Simulation summary

- α-cristobalite SiO2(101) with 4.9 single silanols per nm², band of the Si-O stretch of OH bonded to Si (mixed with the bend of OH bonded to Si; motion of the slab's own bonds; 5 modes per cell) at the reacting site before the step O-H* + SiH2I2 → O-SiH2I* + HI, 1.6 nm² cell: r2SCAN+rVV10 (remark: not checked against measurements) infrared intensity (per cell, field normal to the surface) 370 km/mol
- amorphous In-Ga-Zn oxide (In:Ga:Zn = 3:2:1), In atom (with a share of the trapped electrons; neighbours O at 2.27, 2.29, 2.31 and 2.42 Å; nearest metal Ga at 2.85 Å; 1.67 Å from the defect) at an O vacancy holding one H (charge -1; as H on metal; the missing O was bonded to 1 In, 1 Ga and 1 Zn; nearest metals In at 1.7 Å, Ga at 1.8 Å, Ga at 2.7 Å, Ga at 3.1 Å and In at 3.7 Å): HSE06 ΔSCF on r2SCAN geometries (remark: not checked against measurements; a learned potential made the glass; metals trap two of the electrons, and in HSE06 such forms are almost never as stable as charge +1; includes a lasting rearrangement of the glass; without the cell's charged background, about 0.2 eV higher per unit of positive charge) core-level In 3d binding-energy shift (relative to its element's mean in the defect-free film) -0.17 eV
- CH3CH2I* dissociation to CH2CH2I* + H* on PF3/Rh(111) with 3.0 PF3 species/nm², surface cell area 1.01 nm²: harmonic transition-state theory on rev-vdW-DF2 (remark: this method missed its lab check on clean surfaces' barriers; any barrier to entering the layer is left out; further bonds break past the saddle) log10 of the reaction probability per collision from the gas (300 °C, if the layer doesn't block it) 0.0
- h-BN (space group P63/mmc), B on N's site next to B on N's site, at the measured lattice, charge +1, spin 1/2, about Cs symmetry, nucleus: B with 1 N at 1.33 Å and 2 B at 1.56 to 1.57 Å, 1.56 Å from the atom with the most spin: r2SCAN on HSE06 geometries (remark: in a test radical the isotropic part was over 25% off the all-electron value) isotropic ¹¹B hyperfine coupling a -9.34 MHz, axial ¹¹B hyperfine coupling b (A∥ = a + 2b) 5.89 MHz